| crystal | space group | case | theory | result |
|---|---|---|---|---|
| Ba6PN2I3 | C2/m | - | r2SCAN+rVV10 | mean Bader charge (Ba) 1.33 e; mean Bader charge (P) -1.84 e; mean Bader charge (N) -1.87 e; mean Bader charge (I) -0.80 e |
| CaFe5O7 | Cmcm, #63 | - | r2SCAN+U | electron density of states mass 17 m_e; effective density of conduction states at 300 K 1.8e+21 per cm³; distance to the next conduction band of its spin 0.00 eV; hole mass 11 m_e; hole density of states mass 15 m_e; effective density of valence states at 300 K 1.4e+21 per cm³ |
| CsRbK2I4 | P2/m, #10 | - | r2SCAN+rVV10 | electron effective mass 0.35 electron masses |
| Sr2LuOsO6 | P2_1/c, #14 | 189Os Mössbauer spectrum | r2SCAN | isomer shift against a source of ¹⁸⁹Ir (Os) -0.11 mm/s |
| Sr2Ag4GeSb3 | P-4m2, #115 | - | r2SCAN+rVV10 | density 7.05 g/cm³ |
| Y2Ir3AuGa4 | P-4m2, #115 | - | r2SCAN | states at the Fermi level per eV per atom of its element (Y 4d) 0.60; states at the Fermi level per eV per atom of its element (Ir 5d) 0.49; states at the Fermi level per eV per atom of its element (Au 5d) 0.078; states at the Fermi level per eV per atom of its element (Ga 4s) 0.055; states at the Fermi level per eV per atom of its element (Ga 4p) 0.36 |
| La2RhIrB2N2 | P-4m2 | - | r2SCAN | permittivity at 633 nm (ε1) 10; permittivity at 633 nm (ε2) 13 |
| Fe5IrSi2 | P-4m2, #115 | - | r2SCAN | interband ε2 (3 eV) 13; interband ε2 (5 eV) 8.2 |